previously adsorbate-free (100) face of MgO loaded with 8.5 HBr per square nanometer, removal of one surface atom as H2O(g), surface area of 1.41 nm² per cell by r²SCAN+rVV10 (remark: not checked against measurements; a rebuilt layer, which a real surface needn't reach; an upper bound) -> removal energy at the easiest site found, with any ligands taken from the surface 2.41 eV
α-cristobalite SiO2(101) slab with single (Q3) silanols at a coverage of 4.9 nm⁻², surface O atom (bonded to Si, and to Ge of the adsorbate; 0.1 Å below the adsorbate-free surface's top heavy atom) beside the adsorbed product of the step Ge-O-H* + Hf(NMe2)4 → Ge-O-Hf(NMe2)3* + HNMe2 (earlier: GeCl4 binds at O-H and loses Cl as HCl, then H2O replaces the grafted group's Cl with OH, releasing HCl (three times)), surface coverage 0.61 nm⁻² by r²SCAN+rVV10 (remark: the product may have lower forms) -> O-Si bond distance 1.60 Å, substrate–adsorbate bond distance d(O–Ge) 1.74 Å
Ge DB (Ge_2Si back-bonded) near SiO2/relaxed Si0.25Ge0.75(001), 0.5 Å into the Si0.25Ge0.75 from interface 2, total charge +1, reaction: Ge-H + H in a bond of the channel → bare Ge + H2 by HSE06 + transition-state theory with a kT/h prefactor (remark: one path at one site in one model; the reactants have a lower arrangement; this method missed its lab check) -> log10 of the ZPE-corrected forward rate constant in s⁻¹ at 125 °C 1.6, log10 of the ZPE-corrected forward rate constant in s⁻¹ at 400 °C 6.4
the reaction Ru(acac)2(CO)2* → Ru(acac)(CO)2* + acac* on Ru(0001) precovered with 1.3 acac per nm², 1.59 nm² cell, acac: acetylacetonate by harmonic transition-state theory on RPBE//rev-vdW-DF2 (remark: the barrier may be too high, as the path starts above the reactants' lowest state; the saddle is mainly another motion than the bond's breaking; may be too fast, as any rise to the separated fragments isn't counted; the reactant is unbound in this method, so this means little) -> 200 °C forward rate constant, log10(k/s⁻¹) 6.8, 300 °C forward rate constant, log10(k/s⁻¹) 8.0, 400 °C forward rate constant, log10(k/s⁻¹) 8.9
HfO2/SiO2 doped with La on (001)-oriented Si, Si dangling bond (backed by three Si) (charge 0; spin moment 1 μB; 0.7 Å into the Si from the Si/SiO2 interface at the channel's lower face; nearest its centre are Si at 0.0 Å, Si at 2.3 Å and Si at 2.3 Å) in a stack by PBEsol on HSE06 geometries (remark: atoms' shifts narrowly missed their lab check; one small model of the interface) -> initial-state Si 2p core-electron binding energy shift (ΔCEBE) induced by the defect on one atom lying 3.4 Å from its centre, the higher in value of 2 classes at that radius 0.08 eV, defect-induced initial-state ΔEB(O 1s) for one atom at a distance of 3.5 Å from the defect center 0.00 eV, defect-induced initial-state ΔEB(Si 2p) for one atom at a distance of 3.6 Å from the defect center 0.00 eV, defect-induced Si 2p XPS binding energy shift in the initial-state approximation, averaged over 2 atoms located 3.7 Å from the center of the defect 0.00 eV, defect-induced initial-state ΔEB(O 1s) for one atom at a distance of 3.7 Å from the defect center 0.00 eV, defect-induced initial-state ΔEB(O 1s) for one atom at a distance of 3.8 Å from the defect center -0.01 eV
α-Fe2O3 (01-12), clean surface, top Fe atom (originally bonded to 5 O) carrying 1 acac (the surface has 1 H on its O atoms), surface area of 1.35 nm² per cell by r²SCAN+rVV10 -> Bader atomic charge of Fe 1.85 e, combined Bader charge of the ligands -0.63 e, displacement of the Fe atom away from the surface 0.18 Å, d_min(Fe–surface) 1.86 Å, number of surface bonds retained by the Fe atom 5
gas-phase dissociative electron attachment e⁻ + GeMe2(SiH3) → GeMe(SiH3)⁻ + CH3 by ωB97M-V//ωB97X-D3(BJ) (remark: not checked against measurements) -> 0 K thermochemical threshold energy 0.95 eV
Ni (Fm-3m, cubic), substitutional Mn on the Ni site at the 1/2⟨110⟩ edge dislocation, b = 1/2⟨110⟩, line direction ⟨112⟩, slip plane (111), defect spacing of 8.7 Å along the line by r²SCAN on RPBE geometries (remark: this method missed its lab check) -> segregation energy to the dislocation, sign chosen so that positive means attraction 0.26 eV
clean p(2×2) Ge(100) with tilted (buckled) surface dimers and adsorbed Cr(CO)6, molecular adsorbate, areal density 0.78 nm⁻² by ωB97M-V//r²SCAN+rVV10 (remark: the same calculation in r2SCAN+rVV10 missed its lab check) -> E_ads (negative for stable adsorption) -0.56 eV
H2O + Ge(OH)2(SiH3)2 → Ge(OH)3(SiH3) + SiH4 (in water), in pure water, 1 M undissociated molecules, continuum solvation only by LC-ωPBE-D3(BJ)/SMD//B3LYP-D4 (remark: checked against only a few measurements) -> ΔG of reaction (25 °C) -33.3 kJ/mol
reaction Rh(hfac)(CO)2* → Rh(CF3C(O)CC(CF3)O)(CO)2* + H* on Rh(111), hfac: hexafluoroacetylacetonate by RPBE//rev-vdW-DF2 -> barrier height from the adsorbed reactant to the transition state 1.28 eV, TS energy vs. gas-phase reactant 0.88 eV
reaction HCl* + O* → OH* + Cl* on Ni/Si-terminated NiSi(111) precovered with 10.4 O per nm², in-plane cell area 1.16 nm² by optB88-vdW//rev-vdW-DF2 (remark: the same calculation in rev-vdW-DF2 missed its lab check on clean surfaces' barriers; the layer has a lower arrangement that the search missed; the surface itself rearranges; the layer rearranges into a higher form than its reference, and a lower one may exist; the search may have missed a lower arrangement of the layer; may include a further rebuilding of the surface; it binds differently on the clean surface; the top lies below the separated reactants or products) -> ETS(covered) − ETS(clean), both relative to the gas phase -0.69 eV
amorphous InGaZnO4, O atom (bonded to 3 Ga; to 1 In and 2 Ga without the defect; 2.89 Å from the defect) at interstitial H (charge -1; as H on metal; nearest metals In at 1.8 Å, Zn at 2.0 Å, Ga at 2.9 Å, Ga at 3.0 Å and Ga at 3.2 Å) by HSE06 on r²SCAN geometries (remark: such values missed their lab check; a learned potential made the glass; usually not the lowest form at this charge; includes a lasting rearrangement of the glass) -> ¹⁷O quadrupolar coupling constant C_Q 5.42 MHz
LaRu2Si2 (I4/mmm, tetragonal), DFT-r2SCAN optimised crystal structure by PBEsol + Boltzmann transport with a constant mean free path (remark: the same calculation in r2SCAN missed its lab check; so anisotropic that a polycrystal's value can lie far from the mean) -> ordinary low-field Hall coefficient RH for B ∥ a at 295 K (negative for electrons) 2.13 ×10⁻¹⁰ m³/C, low-field ordinary Hall coeff. (295 K, B ∥ c, n-type negative) 3.98 ×10⁻¹⁰ m³/C, direction-averaged ordinary low-field Hall coefficient RH at 295 K (negative for electrons) 2.75 ×10⁻¹⁰ m³/C
clean TiN(100) surface, reaction Ru(dmbd)(CO)3 → Ru(dmbd)(CO)2* + CO* (Ru(dmbd)(CO)3 = tricarbonyl(2,3-dimethylbutadiene)ruthenium) at a full inhibitor layer of ethanol (bound by EtOH → C2H5O* + ½ H2; 6.7 per nm²), less one molecule per cell,, in-plane cell area 1.78 nm², pressure of the gas 10 Pa by transition-state theory on optB88-vdW//r²SCAN+rVV10 (remark: not checked against measurements; its electronic state is in doubt; the product can fall back, so it assumes a further step that takes 1 s; with estimated vibrations) -> common logarithm of the net per-site reaction rate in s⁻¹ at 150 °C, competition from other reactions ignored -18.5, common logarithm of the net per-site reaction rate in s⁻¹ at 250 °C, competition from other reactions ignored -18.1, common logarithm of the net per-site reaction rate in s⁻¹ at 350 °C, competition from other reactions ignored -17.8
elementary step Hf(N(CH3)2)(NH3)* ⟶ Hf(NH3)* + N(CH3)2* on Hf/N-terminated HfN(100) by optB88-vdW//rev-vdW-DF2 (remark: this method puts whole depositions too far uphill; the program warned about an electronic state) -> ΔE_rxn (species adsorbed separately) 0.92 eV
reaction AlCl* + H* → Al* + HCl* on Al-terminated θ-CuAl2(001) by rev-vdW-DF2 (remark: this method puts whole depositions too far uphill) -> ΔE_rxn (species adsorbed separately) 1.22 eV
amorphous HfO2 with 6.7 OH per nm², reaction O-H* + HfCp(OMe)3 → O-Hf(OMe)3* + CpH (HfCp(OMe)3 = (cyclopentadienyl)trimethoxohafnium), 1.19 nm² cell, gas at 10 Pa by transition-state theory on rev-vdW-DF2//r²SCAN+rVV10 (remark: this method missed its lab check on sticking probabilities; one patch of a glass that a learned potential made; with estimated vibrations) -> log10 of the forward rate constant from the adsorbed state (s⁻¹) at 250 °C 4.9
wurtzite GaN with 12.5% Li and 25% Si on the cation sublattice, relaxed lattice parameters and positions (zero stress), one Ga30Si12Li6N48 SQS, no configurational averaging by r2SCAN (remark: the same calculation in r2SCAN+rVV10 missed its lab check) -> high-frequency dielectric constant perpendicular to the c axis 4.97, ε∞ (E ∥ c) 5.14
bare α-Al2O3(0001), ordered monolayer of the phosphonic acid C12H11O3P (R-PO(OH)2 → RPO3H* + H*, R = biphenyl-4-yl, H* on a surface anion), 5.11 molecules per nm², 2 per cell by rev-vdW-DF2 (remark: not checked against measurements; protons moved, so the layer isn't quite the equation's product; includes a rearrangement of the surface) -> per-molecule reaction energy ΔEr (from the uncoated surface and gaseous reactant, ΔEr < 0 favorable) -4.00 eV, reaction energy per unit area relative to the uncoated surface and gas-phase molecules (negative = favorable) -20.5 eV/nm²
a Si dangling bond (backed by three O) near the interface of SiO2 on the polar faces of 4H-SiC, 4.6 Å into the amorphous SiO2 from interface 1, the Si face, (0001), of 4H-SiC against SiO2, total charge 0, reaction: Si• + HCl → Si-Cl + H by HSE06 (remark: one path at one site in one model; a higher saddle may be missing; not checked against measurements) -> ETS relative to neutral DB + HCl(g) 0.62 eV
Cu on S's site in free-standing monolayer 2H-MoS2 by HSE06 (remark: not checked against measurements) -> formation energy when neutral (from fcc Cu and α-S) 3.38 eV
gas-phase proton-transfer reaction GaF3 + HCOOH → Ga(HCOO)F2 + HF by ωB97X-D3(BJ) -> entropy of reaction at 298 K and 1 bar -26.7 J/(mol K), ΔZPVE from reactants to products -5.5 kJ/mol
indium zinc oxide (amorphous, 1 In per 3 Zn), Zn atom (bonded to 5 O at 1.97 to 2.19 Å), melt-quench model no. 4, without defects by LAK on r²SCAN geometries (remark: such values missed their lab check; a learned potential made the glass) -> zinc-67 quadrupolar coupling C_Q 21.3 MHz